Calculated properties

Within DFT-LDA, ordered Ge0.5Si2.5N4 (space group Pm) is found to have an electron effective mass m* of 0.50 m_0. ZrTa2NbN4 (space group P2/m) was studied in MACE-MPA-0 (machine-learned potential), where its bulk modulus B equals 321 GPa.